Simulation summary

Within HSE06 with spin–orbit coupling, Zn0.5Mg0.5S0.5Se0.5/Zn0.875Cd0.125S0.5Se0.375Te0.125 on GaAs(001) is found to have a conduction band offset (Zn0.875Cd0.125S0.5Se0.375Te0.125 relative to Zn0.5Mg0.5S0.5Se0.5) of -0.314 eV, a valence band offset (Zn0.5Mg0.5S0.5Se0.5 relative to Zn0.875Cd0.125S0.5Se0.375Te0.125) of -0.713 eV, a calculated band gap of Zn0.5Mg0.5S0.5Se0.5 of 3.241 eV and a calculated band gap of Zn0.875Cd0.125S0.5Se0.375Te0.125 of 2.215 eV.

Pnma SrZrO3(001) on P-4m2 InGaP2(100) [zincblende (110)] was studied in r²SCAN+rVV10 with HSE06 band edges, where its valence band offset (SrZrO3 relative to InGaP2) equals -2.88 eV and its conduction band offset (SrZrO3 relative to InGaP2) equals 0.64 eV.

calcium chloride (010) covered by lead selenide (100) was studied in r²SCAN+rVV10, where its ideal work of separation equals 0.21 J/m^2, its shortest interatomic distance across the interface equals 3.25 angstrom and its interfacial dipole equals -0.61 eV.

Tl(0001) on NiGe(210) (MnP structure) was studied in r²SCAN+rVV10, where its ideal work of separation equals 1.45 J/m^2, its work of adhesion Wad (at most 2γ_metal) equals 0.94 J/m^2, its equilibrium contact angle equals 0 deg and its interfacial separation equals 1.92 angstrom.